{"formula": "K₃Nb₂O₉Ta", "sg": "Cmm2", "xc": "DFT-r2SCAN", "volume [Å3/atom]": 13}
{"formula": "AsGeSbTe₅", "sg": "Pnma", "xc": "r2SCAN+rVV10", "volume [Å3/atom]": 33}
{"formula": "CSeTa₂", "sg": "P4/nmm", "xc": "DFT-r2SCAN", "density [g/cm3]": 11.78, "formation energy ΔEcp relative to the most competing phases [meV/atom]": 169, "cohesive energy (E_coh) [eV/atom]": 7.17, "electronic density of states at the Fermi level N(EF) [per eV per atom]": 0.42}
{"formula": "MnO₇Se₂", "sg": "C2/c", "xc": "r2SCAN+U+rVV10", "net magnetization [Bohr magnetons per atom]": 0.0}
{"formula": "Ca3Pb4S7", "sg": "C2/m", "xc": "r2SCAN+rVV10", "calculated band gap Eg [eV]": 1.9}
{"formula": "Na₂O₇W₂", "sg": "Cmce", "xc": "DFT-r2SCAN", "bulk modulus K [GPa]": 52}
{"formula": "Bi₂Sr₅Te₂", "sg": "P2₁/c", "xc": "r2SCAN+rVV10", "net magnetization [Bohr magnetons per atom]": 0.0}
{"formula": "Ag₂₄BeO₃₂Si₇", "sg": "R3", "xc": "DFT-r2SCAN", "heat of formation [eV/atom]": -1.1}
{"formula": "Nb2O5", "sg": "P21/c", "xc": "DFT-r2SCAN", "bulk modulus K [GPa]": 137}
{"formula": "Na3Li2Cu5O6F2", "sg": "P21/m", "xc": "DFT-r2SCAN", "heat of formation [eV/atom]": -1.5}
{"formula": "B₂Mg₃N₄ (001)", "sg": "C222", "xc": "DFT-r2SCAN", "surface energy γ [J m-2]": 1.1}
{"formula": "GaSiZr", "sg": "Cmcm", "xc": "DFT-r2SCAN", "net magnetization [Bohr magnetons per atom]": 0.0}
{"formula": "AsCo₄Ge₃", "sg": "R3", "xc": "DFT-r2SCAN", "remark": "the magnetic order is undecided", "net magnetization [Bohr magnetons per atom]": 0.1}
{"formula": "FeSi₃₆W₁₇", "sg": "P4/mmm", "xc": "DFT-r2SCAN", "largest atomic magnetic moment [Bohr magnetons]": 1.97, "magnetisation μ0M [T]": 0.00, "absolute value of the spin polarization at EF [%]": 0.00, "energetic preference for ferromagnetism over the lowest-lying alternative ordering [meV per magnetic atom]": -16}
{"formula": "KO₃RbSn₂", "sg": "P2₁3", "xc": "r2SCAN+rVV10", "bulk modulus K [GPa]": 28}
{"formula": "Ca16AuTi15O48", "sg": "P1", "xc": "r2SCANh", "remark": "the magnetic order is undecided", "net magnetization [Bohr magnetons per atom]": 0.0}
{"formula": "SrPoO3", "sg": "P212121", "xc": "DFT-r2SCAN", "bulk modulus K [GPa]": 54}
{"formula": "GeLiN₄NaW", "sg": "I4̄", "xc": "DFT-r2SCAN", "volume [Å3/atom]": 13}
{"formula": "As₃GaSnZn", "sg": "Imm2", "case": "germanium-for-gallium substitution (Ge_Ga)", "xc": "a hydrogen-like model (on r2SCAN+rVV10's band mass)", "remark": "a hydrogen-like estimate", "germanium donor binding energy [eV]": 0.00, "depth ΔE of the deepest defect level from the closer of Ec and Ev [eV]": 0.00}
{"formula": "NaNbTe₂", "sg": "P6₃/mmc", "case": "temperature: 300, doping: 20", "xc": "scattering in proportion to the density of states in r2SCAN with spin-orbit coupling", "S (n-type, 10²⁰ cm⁻³, 300 K, τ ∝ 1/DOS) [μV/K]": -142, "Seebeck coefficient α at 300 K for 10²⁰ cm⁻³ hole doping with relaxation time τ ∝ 1/DOS [μV/K]": 133}
{"formula": "Au₃₈CsY₁₈", "sg": "Fmm2", "xc": "DFT-r2SCAN", "density [g/cm3]": 12.13, "formation energy ΔEcp relative to the most competing phases [meV/atom]": 29}
{"formula": "Bi₂SbSe₄", "sg": "C2/m", "xc": "r2SCAN+rVV10", "density [g/cm3]": 6.75, "formation energy ΔEcp relative to the most competing phases [meV/atom]": 129, "cohesive energy (E_coh) [eV/atom]": 2.92, "electronic density of states at the Fermi level N(EF) [per eV per atom]": 0.28}
{"formula": "O₄₈Ti₂₁W₂", "sg": "P222", "xc": "r2SCAN+U", "net magnetization [Bohr magnetons per atom]": 0.0}
{"formula": "CsO₂Y", "sg": "P6₃/mmc", "xc": "r2SCAN+rVV10", "density [g/cm3]": 5.79, "formation energy ΔEcp relative to the most competing phases [meV/atom]": -61, "cohesive energy (E_coh) [eV/atom]": 5.68}